- FrAlPo2 (space group C2/c), (100) surface, 11.2 Å film: HSE12 calculated band gap E_g 2.2 eV
- glaserite-type K3YbV2O8, point defect v_{K}[0] (20-fold site), supercell of 28 atoms: optB86b-vdW+U+SOC (remark: 4f levels left out; 4f moments left out) total spin moment per cell 1.001 μ_B, highest spin magnetic moment among all atomic sites 0.142 μ_B, maximum magnitude of the site-projected orbital moment 0.002 μ_B
- Cu2ZnSiS2Te2 (space group No. 42): MN12-SX calculated widest gap in the density of states around E_F 1.029 eV, calculated occupied-unoccupied gap 1.029 eV
- ScPdSi (11-20) surface (space group No. 187), t_film = 6.3 Å: DFT-r2SCAN (remark: doubtful: the cells may differ in a second way, such as a distortion that only some of them made, so their differences needn't come from the stated change) work function 4.2 eV
- Ca3Cu8Ga3 (space group No. 2), point defect Y_{Ca} (15-fold site), substitution level 1/6: DFT-r2SCAN average DOS within approximately ±0.4 eV of the Fermi level 0.412 states/eV per atom
- FeCl3 (space group No. 1), point defect Sn_{Fe} (site 1 of 2), substitution level 1/8: rVV10 cell length a 3.779 Å, b-axis length 6.893 Å, length of lattice vector c 9.066 Å, average of the 4 shortest interatomic distances from the doping site 2.465 Å, change in average atomic volume 1.721 %
- TiSi (space group No. 63): DFT-r2SCAN cell length a 3.510 Å, b-axis length 9.360 Å, length of lattice vector c 3.592 Å
- YAl6 (space group No. 125): vdW-DF-C09 average DOS within approximately ±0.4 eV of the Fermi level 0.289 states/eV per atom
- CaMnIrGe2 (space group I-4m2), (100) surface, 4.0 Å film: DFT-PBEsol surface energy 1.4 J m-2
- TiIrSi (space group P-6m2): PBEsol+DMFT maximum long-time d-shell magnetic moment in the paramagnetic phase 0.202 μ_B, largest equal-time local magnetic moment of any d shell 1.608 μ_B, quasiparticle mass enhancement 1.162
- Au5In (space group No. 123), point defect Zn_{Au} (next to 9 Au and 1 In), substitution level 1/20: DFT-r2SCAN cell length a 3.582 Å, length of lattice vector c 8.570 Å, average of the 10 shortest interatomic distances from the doping site 2.828 Å, change in average atomic volume -0.706 %
- Y2Pt6Al (space group No. 12): PET-MAD-S 1.6 (machine-learned potential) enthalpy of formation -1.1 eV per atom
- B2 NpAs (110) surface, t_film = 14.6 Å: MS-PBEl average DOS within approximately ±0.2 eV of the Fermi level 2.514 states/eV per atom, spin polarization near the Fermi level 94.30 %, highest spin magnetic moment among all atomic sites 3.966 μ_B
- MgZnSi2O6 (space group No. 15): rigid-ion Morse (force field) volume 11 Å³/atom
- RbLiSe (space group P4/nmm), (100) surface, 16.0 Å film: DFT-PBEsol ionization potential 4.0 eV
- Mg2Al2Se5 (space group No. 164), nanosheet, 1-layer: evGW0@PBEsol calculated band gap E_g 3.3 eV
- Sn2Ge7C3 (space group No. 8), point defect V_{Ge}[0] (site 2 of 7), supercell of 48 atoms: DFT-HSE06 average DOS within approximately ±0.4 eV of the Fermi level 0.131 states/eV per atom
- Sn4MgZnO6 (space group No. 6): DFT-r2SCAN photon energy at which the absorption coefficient reaches 10 μm⁻¹ 2.000 eV, power reflection coefficient at 589 nm 25.34 %, refractive index at a wavelength of 589 nm 2.886, optical extinction coefficient at a wavelength of 589 nm 0.600, refractive index at a wavelength of 193 nm 1.702, optical extinction coefficient at a wavelength of 193 nm 1.011
- Nb8C3N5 (space group Amm2): BEEF-vdW average DOS within approximately ±0.4 eV of the Fermi level 0.453 states/eV per atom
- NiWP2 (10-10) surface (space group No. 194), t_film = 11.5 Å: DFT-HSE06 work function 5.0 eV
- Rh3GeBi2 (100) surface (space group No. 36), t_film = 17.4 Å: r2SCAN+SOC calculated band gap E_g 0.0 eV
- In8Te3Se4S (space group P3m1), neutral In vacancy (site 3 of 8), 48-atom cell, from the pure elements: DFT (LDA) (remark: doubtful: it includes the strain energy of another functional's geometry) defect formation energy 3.0 eV
- PbCd3Se2Te2 (010) surface (space group No. 38), t_film = 10.1 Å: MS-PBEl ionization potential 5.1 eV
- Ti6Al7 (space group No. 166), point defect Al_{Ti}[0] (16-fold site), 52-atom host supercell, Ti-rich regime: DFT (LDA) (remark: doubtful: it includes the strain energy of another functional's geometry) defect formation energy 1.9 eV
- WSnS3Se (space group Imm2): DFT-r2SCAN average DOS within approximately ±0.4 eV of the Fermi level 0.310 states/eV per atom
- HgZn2STe2 (space group No. 156), point defect Cu_{Zn} (next to 4 Te), substitution level 1/8: DFT-r2SCAN calculated occupied-unoccupied gap 0.000 eV
- CuIn3As2Se2 (space group No. 115), point defect Cu_{As}[0], 32-atom simulation cell, with respect to the elemental phases: AM05 (remark: doubtful: it includes the strain energy of another functional's geometry) defect formation energy 2.8 eV
- Mg2Cd3S3Te2 (11-20) surface (space group No. 160), t_film = 6.4 Å: DFT-HSE06 surface energy 0.3 J m-2
- IrPt3Sb8 (space group No. 148), point defect V_{Sb}[0] (next to 3 Pt and 1 Sb), supercell of 24 atoms: DFT-r2SCAN mean outward relaxation of the nearest neighbours around the defect 0.077 Å, largest displacement magnitude among host-lattice atoms 0.096 Å
- Bi4S5Se (space group No. 12): DFT-PBEsol minimum optical phonon frequency ω_min at the Γ point (imaginary modes negative) 26.21 cm-1
- Ba2YZrO6 (space group C2/m), neutral Zr-on-Ba antisite, 30-atom cell: DFT-PBEsol average DOS within approximately ±0.4 eV of the Fermi level 0.574 states/eV per atom
- Ti5In6 (001) surface (space group No. 71), t_film = 13.2 Å: OFR2 work function 3.9 eV